Simulation summary

Q: What does revPBE give for cotunnite-type SnCl2 in Pnma, orthorhombic (remark: it relaxed far from the starting structure)?
A: The formation energy is -0.99 eV per atom.
In experiments on it, the formation enthalpy is -1.123 eV/atom (298 K).

Q: What does LDA give for D8m Cr5Si3?
A: The formation energy is -0.36 eV per atom.
In experiments on it, the formation enthalpy is -270 kJ/mol.

Q: What does rVV10 give for A15 V3Ga in Pm-3n?
A: The formation energy is -0.13 eV per atom.

Task: estimate the vdW-DF2 result for K3CdB5O10 in P21/c.
Answer: formation energy -2.46 eV per atom

Q: What does LAK give for InSmBa2Se5 in Cmc2_1, orthorhombic?
A: The formation energy is -1.88 eV per atom.

Q: What does r2SCAN0 give for thortveitite-type Mn2P2O7 in C2/m, monoclinic?
A: The formation energy is -2.52 eV per atom.

Task: estimate the BEEF-vdW, with its ensemble's spread result for AuCu3-type Pd3Lu.
Answer: formation energy -0.88 eV per atom

Q: What does HSE06+D3 give for K2ZnC4N4 in Fd-3m, cubic?
A: The formation energy is -0.13 eV per atom.
When K2ZnC4N4 (Fd-3m) is measured, the formation enthalpy is -100 kJ/mol, or -0.09422 eV/atom (298 K).

Task: estimate the LDA result for stibiocolumbite (NbSbO4).
Answer: formation energy -2.43 eV per atom

Q: What does rVV10 give for hexagonal NbSi2?
A: The formation energy is -0.42 eV per atom.
Experimentally, it has a formation enthalpy of -138 kJ/mol, or -0.477 eV/atom (298 K).

Q: What does revPBE give for AgCs2SbCl6 double perovskite in Fm-3m, cubic?
A: The formation energy is -1.26 eV per atom.

Q: What does GGA-PBE give for Cd12Ge17B8O58 in P-4, tetragonal?
A: The formation energy is -1.67 eV per atom.

Q: What does MS2 give for CuLa3O2S3 in Pnma, orthorhombic?
A: The formation energy is -2.52 eV per atom.

Q: What does B3LYP give for Pb2NbO8Se2Cl in P2_1, monoclinic (remark: it relaxed far from the starting structure)?
A: The formation energy is -1.54 eV per atom.

Q: What does revPBE+D3 give for defect chalcopyrite Ga2ZnS4?
A: The formation energy is -0.78 eV per atom.

Task: estimate the HSEsol result for SnBa2CsS4Cl in P2_1/c, monoclinic.
Answer: formation energy -1.75 eV per atom